Computed values

Formula	Space group	System	Method	E_surf [J/m²]
(010)-oriented TiNbSi4 surface	Amm2, No. 38	film 5.3 angstroms in thickness	PET-OMat-S (machine-learned potential)	1.94
HgTe	P3221	(10-10) surface, 10.9 Å film	PET-OMat-S+D3(BJ) (machine-learned potential)	0.42